First-principles data

pseudomorphic Al overlayer on W(100), 3 monolayers by r2SCAN+rVV10 (remark: the slab's magnetism may be an artefact) → work function 4.62 eV, minimum first-layer–substrate W distance 2.67 Å, q_Bader per atom (first layer) 1.15 e, abs(μ_spin) per atom (Hirshfeld, top layer) 0.00 μ_B
elemental rhodium (#225), freestanding 0.76-nm-thick (100)-oriented thin film, 4 atomic layers, with 6.9 H atoms/nm² adsorbed in an ordered layer on the top face by RPBE on rescaled r2SCAN geometries (remark: this method missed its lab check on elements' work functions) → average work function of the top and bottom surfaces 5.10 eV
NiSi2 (Fm-3m), free-standing 1.24 nm thick (111) film, 12 atomic layers, both faces Si-terminated and cut 0.78 Å above the next Ni layer, with 8 H atoms/nm² adsorbed in an ordered layer on the top face by r²SCAN (remark: this method missed its lab check on elements' work functions) → average work function of the top and bottom surfaces 4.65 eV
H/TiN(100) with 11.2 H atoms nm⁻² adsorbed on the originally clean surface, 0.71 nm² cell by rev-vdW-DF2//r2SCAN+rVV10 (remark: a rebuilt layer, which a real surface needn't reach) → work function 2.88 eV, Δφ vs. the unmodified surface -0.31 eV
clean Ru(10-10) surface after uptake of 1.1 O atoms/nm², 0.92 nm² cell by r2SCAN+rVV10 (remark: its electronic state is in doubt; r2SCAN+rVV10's magnetism here may be an artefact; this method missed its lab check on level shifts) → work function 4.99 eV, Δφ vs. the unmodified surface 0.13 eV
vanadium disilicide (#180), freestanding 0.21-nm-thick (0001)-oriented thin film, 1 atomic layer by r²SCAN (remark: this method missed its lab check on elements' work functions; magnetic here, unlike the bulk, perhaps spuriously) → work function 4.67 eV
pseudomorphic Zn on single-layer MoS2, 3 monolayers by r2SCAN+rVV10 → work function 4.48 eV, minimum first-layer–substrate S distance 2.43 Å, q_Bader per atom (first layer) 0.18 e, abs(μ_spin) per atom (Hirshfeld, top layer) 0.00 μ_B
one Hf atom on freestanding graphene with a single C vacancy surrounded by 3 substitutional N atoms in place of its rim atoms, where it lands, in a periodic sheet of 71 atoms by r2SCAN+rVV10 → adatom-side work function 3.95 eV
an adlayer of SiF on Si-terminated C49-TiSi2(021) (axes a < c < b), 1.36 nm² cell by rev-vdW-DF2 → work function Φ at 11.1 nm⁻² 6.20 eV, average Bader charge per adsorbate at a coverage of 11.1 nm⁻² -0.10 e
adlayer of TaCp on N-terminated ε-TaN(10-11), 1.96 nm² cell by rev-vdW-DF2 (remark: a forced packing, past saturation) → work function Φ at 4.6 nm⁻² 3.79 eV, average Bader charge per adsorbate at a coverage of 4.6 nm⁻² 0.39 e, work function Φ at 5.1 nm⁻² 3.60 eV, average Bader charge per adsorbate at a coverage of 5.1 nm⁻² 0.37 e
cobalt monosilicide (#198), freestanding [100]-oriented nanowire, 1.08 nm in diameter,, 38 atoms per repeat, as Co19Si19 by r²SCAN (remark: this method missed its lab check on elements' work functions; magnetic here, unlike the bulk, perhaps spuriously) → work function 4.68 eV
nickel monosilicide (#62), freestanding 3.07-nm-thick (100)-oriented thin film, 48 atomic layers, both faces Si-terminated and cut 0.87 Å above the next Ni layer by RPBE on rescaled r2SCAN geometries (remark: this method missed its lab check on elements' work functions) → work function 4.73 eV
rhodium aluminide (#221), freestanding 0.84-nm-thick (110)-oriented thin film, 4 atomic layers by PBEsol on rescaled r2SCAN geometries (remark: this method missed its lab check on elements' work functions) → work function 4.95 eV
an adlayer of CHC on Al/Sc-terminated Al3Sc(111), 1.16 nm² cell by rev-vdW-DF2 → work function Φ at 0.9 nm⁻² 4.25 eV, average Bader charge per adsorbate at a coverage of 0.9 nm⁻² -2.93 e
CO/NiAl(110), Al/Ni-terminated surface, 0.94 nm² cell by rev-vdW-DF2 (remark: a forced packing, past saturation; lies above a mixture of thinner and denser layers in rev-vdW-DF2) → work function Φ at 13.8 nm⁻² 5.60 eV, average Bader charge per adsorbate at a coverage of 13.8 nm⁻² -0.33 e
one nickel atom on an unsupported 1H-TaS2 monolayer with a pair of sulfur vacancies stacked directly above one another in the two faces, where it lands, in a periodic sheet of 46 atoms by rev-vdW-DF2 → adatom-side work function 5.87 eV
Ag (Fm-3m), free-standing 0.98 nm diameter [111] nanowire, 31 atoms per repeat by PBEsol on rescaled r2SCAN geometries (remark: this method missed its lab check on elements' work functions) → work function 4.17 eV
clean Ir(111) surface after uptake of 7.9 H atoms/nm², 0.76 nm² cell by r2SCAN+rVV10 (remark: this method missed its lab check on level shifts) → work function 5.51 eV, Δφ vs. the unmodified surface -0.13 eV
platinum (#225), freestanding [110]-oriented nanowire, 0.64 nm in diameter,, 6 atoms per repeat by r2SCAN on rescaled PBEsol geometries (remark: this method missed its lab check on elements' work functions) → work function 5.49 eV
NbAs (I41md), free-standing 1.21 nm thick (100) film, 7 atomic layers by RPBE on rescaled r2SCAN geometries (remark: this method missed its lab check on elements' work functions) → work function 4.38 eV
AlF* on Mo(111), 1.2 nm² cell by rev-vdW-DF2 → work function Φ at 7.5 nm⁻² 5.69 eV, average Bader charge per adsorbate at a coverage of 7.5 nm⁻² 0.38 e, work function Φ at 9.2 nm⁻² 5.42 eV, average Bader charge per adsorbate at a coverage of 9.2 nm⁻² 0.38 e, work function Φ at 11.6 nm⁻² 5.22 eV, average Bader charge per adsorbate at a coverage of 11.6 nm⁻² 0.37 e
CHC/ZrSi2(021) adlayer (Si-terminated substrate, axes c < a < b), 0.92 nm² cell by rev-vdW-DF2 (remark: the surface itself rearranges; lies above a mixture of thinner and denser layers in rev-vdW-DF2) → work function Φ at 7.6 nm⁻² 4.03 eV, average Bader charge per adsorbate at a coverage of 7.6 nm⁻² -1.90 e, work function Φ at 8.7 nm⁻² 3.90 eV, average Bader charge per adsorbate at a coverage of 8.7 nm⁻² -1.85 e, work function Φ at 10.9 nm⁻² 3.66 eV, average Bader charge per adsorbate at a coverage of 10.9 nm⁻² -1.71 e
pseudomorphic Zn overlayer on Ru(0001), 1 monolayer by r2SCAN+rVV10 → work function 4.69 eV, minimum first-layer–substrate Ru distance 2.67 Å, q_Bader per atom (first layer) 0.10 e, abs(μ_spin) per atom (Hirshfeld, top layer) 0.00 μ_B
pseudomorphic Ru on single-layer WS2, 3 monolayers by r2SCAN+rVV10 → work function 4.35 eV, minimum first-layer–substrate S distance 2.27 Å, q_Bader per atom (first layer) 0.05 e, abs(μ_spin) per atom (Hirshfeld, top layer) 1.83 μ_B, Ed − EF of the surface layer -1.36 eV